Simulation summary

We ran LAK on r2SCAN geometries on a Zn atom (bonded to 4 O; 3.68 Å from the defect) at an O vacancy (charge 0; the missing O was bonded to 3 In and 1 Zn; nearest metals In at 2.1 Å, In at 2.1 Å, Zn at 2.6 Å, In at 2.9 Å and Zn at 3.7 Å) in In-Ga-Zn oxide (amorphous, 10:1:1 metal atomic ratio) (remark: such values missed their lab check; a learned potential made the glass) and found that its C_Q(⁶⁷Zn) is 22.6 MHz.